According to HSE06 + SOC, the Cd₀.₅Mg₀.₅Se₀.₇₅Te₀.₂₅/ZnTe heterojunction grown on Hg₀.₅Mg₀.₅Se(001) has a conduction band lineup (ZnTe measured from Cd₀.₅Mg₀.₅Se₀.₇₅Te₀.₂₅) of 0.826 eV, a valence band lineup (Cd₀.₅Mg₀.₅Se₀.₇₅Te₀.₂₅ measured from ZnTe) of -0.808 eV, a theoretical energy gap of Cd₀.₅Mg₀.₅Se₀.₇₅Te₀.₂₅ of 1.979 eV and a theoretical energy gap of ZnTe of 1.997 eV.
At the r2SCAN+rVV10 level, YPd₃(111)/ZnO₂H₂(010) shows a shortest film–substrate distance of 2.25 Å and an interface dipole Δ of 0.25 eV.